First-principles data

* the gas-phase reaction BiH2(iBu) → BiH + isobutane: transition-state theory on r2SCAN-D4//PBE0-D3(BJ) (remark: not checked against measurements; the products need a change of spin) log10 of the high-pressure rate constant in s⁻¹ (200 °C) -2.2, log10 of the high-pressure rate constant in s⁻¹ (300 °C) 0.6, log10 of the high-pressure rate constant in s⁻¹ (400 °C) 2.5
* the gas-phase reaction SeH(OSiMe3) → Se + SiMe3(OH): transition-state theory on CCSD(T)//PBE0-D3(BJ) (remark: not checked against measurements; the products need a change of spin) log10 of the high-pressure rate constant in s⁻¹ (200 °C) -5.6, log10 of the high-pressure rate constant in s⁻¹ (300 °C) -2.3, log10 of the high-pressure rate constant in s⁻¹ (400 °C) 0.0
* gas-phase reaction SbH2(OiPr) → SbH2(OH) + propene: transition-state theory on ωB97M(2)//PBE0-D3(BJ) (remark: not checked against measurements) log10 of the high-pressure rate constant in s⁻¹ (200 °C) -14.1, log10 of the high-pressure rate constant in s⁻¹ (300 °C) -9.2, log10 of the high-pressure rate constant in s⁻¹ (400 °C) -5.7
* gas-phase reaction BH2(SMe) → BH + MeSH: transition-state theory on ωB97M-V//PBE0-D3(BJ) (remark: not checked against measurements; the saddle lies below the separated products; the program warned about an electronic state) log10 of the high-pressure rate constant in s⁻¹ (200 °C) -32.4, log10 of the high-pressure rate constant in s⁻¹ (300 °C) -24.4, log10 of the high-pressure rate constant in s⁻¹ (400 °C) -18.7
* gas-phase reaction SnH3(CF3) → SnH2 + CHF3: transition-state theory on ωB97M(2)//PBE0-D3(BJ) (remark: not checked against measurements) log10 of the high-pressure rate constant in s⁻¹ (200 °C) -13.0, log10 of the high-pressure rate constant in s⁻¹ (300 °C) -8.3, log10 of the high-pressure rate constant in s⁻¹ (400 °C) -5.0
* the gas-phase reaction Be(NEtMe)2 → Be(NHMe)(NEtMe) + C2H4: transition-state theory on ωB97M-V//PBE0-D3(BJ) (remark: not checked against measurements) log10 of the high-pressure rate constant in s⁻¹ (200 °C) -19.0, log10 of the high-pressure rate constant in s⁻¹ (300 °C) -13.2, log10 of the high-pressure rate constant in s⁻¹ (400 °C) -9.2
* gas-phase reaction GaH2(nPr) → GaH + C3H8: transition-state theory on ωB97M-V//PBE0-D3(BJ) (remark: not checked against measurements) log10 of the high-pressure rate constant in s⁻¹ (200 °C) -13.6, log10 of the high-pressure rate constant in s⁻¹ (300 °C) -9.0, log10 of the high-pressure rate constant in s⁻¹ (400 °C) -5.7
* gas-phase reaction SnH3(iPr) → SnH2 + C3H8: transition-state theory on ωB97M-V//PBE0-D3(BJ) (remark: not checked against measurements) log10 of the high-pressure rate constant in s⁻¹ (200 °C) -11.7, log10 of the high-pressure rate constant in s⁻¹ (300 °C) -7.3, log10 of the high-pressure rate constant in s⁻¹ (400 °C) -4.2
* gas-phase reaction Sn(vinyl)4 → SnH(vinyl)3 + C2H2: transition-state theory on r2SCAN-D4//PBE0-D3(BJ) (remark: not checked against measurements) log10 of the high-pressure rate constant in s⁻¹ (200 °C) -20.5, log10 of the high-pressure rate constant in s⁻¹ (300 °C) -14.5, log10 of the high-pressure rate constant in s⁻¹ (400 °C) -10.3
* gas-phase reaction GeMe3(tBu) → GeHMe3 + Me2C=CH2: transition-state theory on ωB97M(2)//PBE0-D3(BJ) (remark: not checked against measurements) log10 of the high-pressure rate constant in s⁻¹ (200 °C) -31.3, log10 of the high-pressure rate constant in s⁻¹ (300 °C) -23.4, log10 of the high-pressure rate constant in s⁻¹ (400 °C) -17.8
* the gas-phase reaction Ti(OMe)3(OtBu) → Ti(OH)(OMe)3 + Me2C=CH2: transition-state theory on PBE0-D3(BJ) (remark: not checked against measurements) log10 of the high-pressure rate constant in s⁻¹ (200 °C) -11.1, log10 of the high-pressure rate constant in s⁻¹ (300 °C) -6.8, log10 of the high-pressure rate constant in s⁻¹ (400 °C) -3.7
* gas-phase reaction GeH3(NiPr2) → GeH4 + iPrN=CMe2: transition-state theory on PBE0-D3(BJ) (remark: not checked against measurements) log10 of the high-pressure rate constant in s⁻¹ (200 °C) -19.1, log10 of the high-pressure rate constant in s⁻¹ (300 °C) -13.4, log10 of the high-pressure rate constant in s⁻¹ (400 °C) -9.4
* gas-phase reaction GeCl3(OtBu) → GeCl3(OH) + Me2C=CH2: transition-state theory on r2SCAN-D4//PBE0-D3(BJ) (remark: not checked against measurements) log10 of the high-pressure rate constant in s⁻¹ (200 °C) -5.3, log10 of the high-pressure rate constant in s⁻¹ (300 °C) -1.9, log10 of the high-pressure rate constant in s⁻¹ (400 °C) 0.5
* the gas-phase reaction Mo(OEt)4 → MoH(OEt)3 + MeCHO: transition-state theory on r2SCAN-D4//ωB97M-V (remark: not checked against measurements; the saddle lies below the separated products) log10 of the high-pressure rate constant in s⁻¹ (200 °C) 0.4, log10 of the high-pressure rate constant in s⁻¹ (300 °C) 2.6, log10 of the high-pressure rate constant in s⁻¹ (400 °C) 4.2
* gas-phase reaction ZnEtCl → ZnHCl + C2H4: transition-state theory on ωB97M(2)//PBE0-D3(BJ) (remark: not checked against measurements) log10 of the high-pressure rate constant in s⁻¹ (200 °C) -11.7, log10 of the high-pressure rate constant in s⁻¹ (300 °C) -7.4, log10 of the high-pressure rate constant in s⁻¹ (400 °C) -4.3
* gas-phase reaction Si(NMe2)3(OtBu) → Si(NMe2)3(OH) + Me2C=CH2: transition-state theory on ωB97M(2)//PBE0-D3(BJ) (remark: not checked against measurements) log10 of the high-pressure rate constant in s⁻¹ (200 °C) -12.8, log10 of the high-pressure rate constant in s⁻¹ (300 °C) -8.1, log10 of the high-pressure rate constant in s⁻¹ (400 °C) -4.8
* gas-phase reaction PbH2 → Pb + H2: transition-state theory on r2SCAN-D4//PBE0-D3(BJ) (remark: not checked against measurements; the products need a change of spin) log10 of the high-pressure rate constant in s⁻¹ (200 °C) 4.0, log10 of the high-pressure rate constant in s⁻¹ (300 °C) 5.6, log10 of the high-pressure rate constant in s⁻¹ (400 °C) 6.7
* gas-phase reaction SeEt2 → SeHEt + C2H4: transition-state theory on CCSD(T)//PBE0-D3(BJ) (remark: not checked against measurements) log10 of the high-pressure rate constant in s⁻¹ (200 °C) -14.1, log10 of the high-pressure rate constant in s⁻¹ (300 °C) -9.2, log10 of the high-pressure rate constant in s⁻¹ (400 °C) -5.7
* the gas-phase reaction Ta(NEt)(OiPr)3 → Ta(NEt)H(OiPr)2 + Me2CO: transition-state theory on r2SCAN-D4//PBE0-D3(BJ) (remark: not checked against measurements; the saddle lies below the separated products) log10 of the high-pressure rate constant in s⁻¹ (200 °C) -7.2, log10 of the high-pressure rate constant in s⁻¹ (300 °C) -3.5, log10 of the high-pressure rate constant in s⁻¹ (400 °C) -1.0
* gas-phase reaction MoHCl4 → MoCl3 + HCl: transition-state theory on ωB97M(2)//PBE0-D3(BJ) (remark: not checked against measurements; the products need a change of spin) log10 of the high-pressure rate constant in s⁻¹ (200 °C) 2.9, log10 of the high-pressure rate constant in s⁻¹ (300 °C) 4.9, log10 of the high-pressure rate constant in s⁻¹ (400 °C) 6.3
* gas-phase reaction WHCl3 → WCl2 + HCl: transition-state theory on ωB97M(2)//PBE0-D3(BJ) (remark: not checked against measurements; the products need a change of spin) log10 of the high-pressure rate constant in s⁻¹ (200 °C) -19.1, log10 of the high-pressure rate constant in s⁻¹ (300 °C) -13.3, log10 of the high-pressure rate constant in s⁻¹ (400 °C) -9.2
* gas-phase reaction SiH2(NMe2)2 → SiH(NMe2) + HNMe2: transition-state theory on r2SCAN-D4//PBE0-D3(BJ) (remark: not checked against measurements) log10 of the high-pressure rate constant in s⁻¹ (200 °C) -15.9, log10 of the high-pressure rate constant in s⁻¹ (300 °C) -10.7, log10 of the high-pressure rate constant in s⁻¹ (400 °C) -7.1
* the gas-phase reaction GeH3F → GeH2 + HF: transition-state theory on ωB97M(2)//PBE0-D3(BJ) (remark: not checked against measurements) log10 of the high-pressure rate constant in s⁻¹ (200 °C) -15.0, log10 of the high-pressure rate constant in s⁻¹ (300 °C) -9.9, log10 of the high-pressure rate constant in s⁻¹ (400 °C) -6.3
* the gas-phase reaction AlH3(NEtMe2) → AlH(NEtMe2) + H2: transition-state theory on r2SCAN-D4//PBE0-D3(BJ) (remark: not checked against measurements) log10 of the high-pressure rate constant in s⁻¹ (200 °C) -14.5, log10 of the high-pressure rate constant in s⁻¹ (300 °C) -9.7, log10 of the high-pressure rate constant in s⁻¹ (400 °C) -6.2